{"formula": "Si(111), each top Si atom capped by one H, after adsorption of 3.5 H nm⁻²", "case": "removal of one surface atom as SiH2(g), 1.15 nm² cell", "xc": "rev-vdW-DF2//r2SCAN+rVV10", "remark": "not checked against measurements; a rebuilt layer, which a real surface needn't reach; an upper bound", "lowest removal energy found among the sites, with any ligands supplied by the surface [eV]": 3.97}
{"formula": "clean Al(110) surface after uptake of 13.3 H atoms/nm²", "case": "removal of one surface atom as AlH3(g), 0.90 nm² cell", "xc": "r2SCAN+rVV10", "remark": "not checked against measurements; a rebuilt layer, which a real surface needn't reach; an upper bound", "lowest removal energy found among the sites, with any ligands supplied by the surface [eV]": 1.88}